According to DFT-HSE06, a sheet of BiSbSe3 (remark: doubtful) has an E_vac − E_CBM of 4.88 eV. According to DFT-HSE06, a 2D form of ScBiSe2Te (remark: doubtful) has an E_vac − E_CBM of 3.90 eV. According to rSCAN, a sheet of MoS2 (two layers, turned 180°, S over Mo) has an E_vac − E_CBM of 4.34 eV. According to HSE06+D3(BJ), a sheet of InGaS2 (two layers, parallel, S over Ga) (remark: doubtful) has an E_vac − E_CBM of 3.93 eV.